| Formula | Symmetry | Case | Method | Result |
|---|---|---|---|---|
| InZr | P4/nmm | on the lattice of ZrAg | PBEsol | mean nearest-neighbour (NN) spacing 2.896 Å; average distance from the In site to its 14 nearest neighbors 3.140 Å |
| CNNbTa | P3m1 | on the lattice of TaMoCN | PBEsol | mean nearest-neighbour (NN) spacing 2.199 Å; average distance from the Nb site to its 6 nearest neighbors 2.221 Å |
| AsB₃N₂ | I-4m2 | -3% uniaxial strain along [100], other dimensions held | PBEsol | mean nearest-neighbour (NN) spacing 1.670 Å; minimum first-shell distance around As 1.936 Å; longest As bond length in the first coordination shell 1.952 Å |
| AlBP₂ | P-4m2 | +2% uniaxial strain along [100], other dimensions held | PBEsol | mean nearest-neighbour (NN) spacing 2.120 Å; minimum first-shell distance around B 2.046 Å; longest B bond length in the first coordination shell 2.070 Å |
| B₂TiV | P4/mmm | on the lattice of TiVC2 | PBEsol | mean nearest-neighbour (NN) spacing 2.096 Å; average distance from the B site to its 6 nearest neighbors 2.101 Å |
| CaCd₂P₂ | P-3m1 | +2.4% biaxial strain in the (0001) plane, other dimensions held | PBEsol | mean nearest-neighbour (NN) spacing 2.721 Å; minimum first-shell distance around P 2.647 Å; longest P bond length in the first coordination shell 3.016 Å |
| GaN₂Ta | P3m1 | on the lattice of TaAlN2 | PBEsol | mean nearest-neighbour (NN) spacing 1.947 Å; average distance from the Ga site to its 4 nearest neighbors 1.911 Å |
| GaHSnSr | P3m1 | +4.5% uniaxial strain along [0001], other dimensions held | r2SCAN | mean nearest-neighbour (NN) spacing 2.190 Å; minimum first-shell distance around Sr 2.602 Å; longest Sr bond length in the first coordination shell 2.602 Å |
| Sr2ZnN2 | I4/mmm | +2.25% biaxial strain in the (001) plane, other dimensions held | PBEsol | mean nearest-neighbour (NN) spacing 2.100 Å; minimum first-shell distance around Sr 2.506 Å; longest Sr bond length in the first coordination shell 2.773 Å |
| CsN₂ | I4/mmm | on the lattice of CsO2 | r2SCAN | mean nearest-neighbour (NN) spacing 1.784 Å; average N-site bond length (first coordination sphere) 1.155 Å |
| ordered Hg₀.₅Cd₀.₅S | R3m | on the lattice of HgZnS2 | PBEsol | mean nearest-neighbour (NN) spacing 2.427 Å; average distance from the Cd site to its 4 nearest neighbors 2.425 Å |
| BGaP₂ | R3m | +3% biaxial strain in the (0001) plane, other dimensions held | PBE+D3(BJ) | mean nearest-neighbour (NN) spacing 2.096 Å; minimum first-shell distance around B 1.962 Å; longest B bond length in the first coordination shell 2.172 Å |
| rhombohedral Al₄C₃ | - | +2.4% uniaxial strain along [0001], other dimensions held | PBEsol | mean nearest-neighbour (NN) spacing 1.986 Å; minimum first-shell distance around Al 1.952 Å; longest Al bond length in the first coordination shell 2.232 Å |
| AuInBi | P4/nmm | on the lattice of AuInSb | r2SCAN | mean nearest-neighbour (NN) spacing 2.871 Å; average distance from the Bi site to its 4 nearest neighbors 3.017 Å |
| Al₂N₃Sc | I-4m2 | -1.5% uniaxial strain along [110], other dimensions held | PBEsol | mean nearest-neighbour (NN) spacing 1.932 Å; minimum first-shell distance around Al 1.907 Å; longest Al bond length in the first coordination shell 1.910 Å |
| PdTe₂ | P-3m1 | +2.4% biaxial strain in the (0001) plane, other dimensions held | PBEsol | mean nearest-neighbour (NN) spacing 2.726 Å; minimum first-shell distance around Te 2.726 Å; longest Te bond length in the first coordination shell 2.726 Å |
| HP3-S₂Si | - | -4.5% biaxial strain in the (001) plane, other dimensions held | PBEsol | mean nearest-neighbour (NN) spacing 2.127 Å; minimum first-shell distance around Si 2.127 Å; longest Si bond length in the first coordination shell 2.127 Å |
| LaRu2 | Fd-3m | on the lattice of LaAl2 | PBEsol | mean nearest-neighbour (NN) spacing 3.014 Å; average distance from the Ru site to its 6 nearest neighbors 2.850 Å |
| NiSbY | F-43m | +3% uniaxial strain along [001], other dimensions held | PBEsol | mean nearest-neighbour (NN) spacing 2.743 Å; minimum first-shell distance around Sb 2.743 Å; longest Sb bond length in the first coordination shell 2.743 Å |
| B₃N₂P | I-4m2 | on the lattice of B3N2As | PBEsol | mean nearest-neighbour (NN) spacing 1.706 Å; average distance from the P site to its 4 nearest neighbors 1.899 Å |
| Al₂Sr | Fd-3m | on the lattice of SrRh2 | PBEsol | mean nearest-neighbour (NN) spacing 2.850 Å; average distance from the Al site to its 6 nearest neighbors 2.695 Å |
| NTiZr₂ | P6₃/mmc | on the lattice of Zr2InN | r2SCAN | mean nearest-neighbour (NN) spacing 2.496 Å; average distance from the Ti site to its 12 nearest neighbors 3.188 Å |
| NZr | Fm-3m | on the lattice of ZrC | PBEsol | mean nearest-neighbour (NN) spacing 2.334 Å; average distance from the N site to its 6 nearest neighbors 2.334 Å |
| Ni₂Pt₃ | P-3m1 | on the lattice of Al3Ni2 | PBEsol | mean nearest-neighbour (NN) spacing 2.408 Å; average Pt-site bond length (first coordination sphere) 2.604 Å |